First-principles data

GGA-PBE run on HfZr (P-6m2) finished: formation energy per atom = 0.00 eV/atom